Q: What does r2SCAN+rVV10 give for tris(methylcyclopentadienyl)yttrium adsorbed on a full inhibitor layer of aniline (bound by aniline + OH* → C6H6N* + H2O; 4.2 per nm²) on amorphous HfO$_2$ surface with an OH density of 6.7 nm⁻² (lateral cell area: 1.19 nm²) (remark: one patch of a glass that a learned potential made)?
A: The shortest distance from the molecule's Y to an inhibitor's H is 3.10 Å, the height of the precursor's Y above the undisturbed layer's top heavy atom is 1.7 Å and the net Bader charge of the adsorbed molecule is 0.00 e.